Compound; Space group; Theory; Remark; Result
Pt4I3Br5; P1; r²SCAN; -; average bond length from Br to its 2 closest atoms 2.464 angstrom
BaSrPt2Ge6; Amm2; optB86b-vdW; -; electronic density of states near the Fermi level (within about 0.2 eV) 0.328 states/eV per atom
intermetallic Ti2Co; I4/mmm; OFR2; -; "electronic density of states near the Fermi level (within about 0.2 eV) 0.805 states/eV per atom; ⟨v_F⟩ 3.227 10⁵ m/s; near-E_F spin polarization -1.44 %; maximum site-projected spin moment 0.792 μ_B"
Sc2InAl3N6 (scandium indium aluminum nitride); P3m1; LDA; -; computed bandgap 1.10 eV
Mg3SnTe4 (magnesium tin telluride); R-3m; BEEF-vdW; doubtful: it includes the strain energy of another functional's geometry; ΔE_f -0.66 eV per atom
intermetallic Nb10ReNi; I4/mmm; MACE-MPA-0 (machine-learned potential); -; ΔE_f -0.07 eV per atom
CsK3NaH5; Cm; PBEsol; doubtful; hole eff. mass (directional harmonic avg.) 2.261 m0
Mg2CdHg2Te5 (magnesium cadmium mercury telluride); R3m; r²SCAN; -; lowest q = 0 optical phonon frequency ν_opt (minus sign if imaginary) 17.65 cm^-1